First-principles data

With r2SCAN+rVV10 on rev-vdW-DF2 geometries, we obtain for an ordered monolayer of the phosphonic acid C8H19O3P (R-PO(OH)2 → RPO3H* + ½ H2, R = octyl) on bare Al(111) (remark: this kind of calculation missed its lab check) a packing density with the lowest energy per molecule among 3.63, 4.15 and 4.84 of 3.63 molecules/nm².